Simulation summary

At the DFT-r2SCAN level, Mg2Zr2Mn (I4/mmm) (-1% uniaxial strain along [110]) shows a unit cell dimension a of 3.130 angstrom, a c-axis length of 20.68 angstrom, a crystallographic density D_x of 4.690 g/cc, a ⟨d_NN⟩ of 2.863 angstrom, a smallest first-neighbour distance of zirconium of 2.684 angstrom and a distance from zirconium to the furthest atom in its first coordination sphere of 2.733 angstrom. At the mTASK level, PuGa2 (P6/mmm) shows a net magnetization of 2.03 μ_B/atom. At the optB88-vdW level, BaSe2Mo2O11 (Cmc21) (+2.25% biaxial strain in the (010) plane) (remark: doubtful) shows a directional harmonic mean hole mass ⟨1/m_h*⟩⁻¹ of 5.801 mₑ. According to DFT (LDA), a sheet of bismuth tellurochloride (remark: doubtful) has an electron affinity (EA) of 4.29 eV.